Computed values

Compound  Space group  Functional  Remark  Heat of formation [eV atom⁻¹]
monoclinic BaSr$_2$NiS$_3$O  C2/c, #15  GAM  doubtful: it includes the strain energy of another functional's geometry  -1.32
tetragonal LaY$_3$Fe$_4$C$_4$  I4mm, #107  hybrid DFT (HSE06)  -  0.22
orthorhombic Ag$_2$S$_3$  Fdd2, #43  rev-vdW-DF2  doubtful: it includes the strain energy of another functional's geometry  -0.07
rhombohedral Zr$_3$Mg$_2$  R$\bar{3}$m, #166  vdW-DF-C09  -  0.15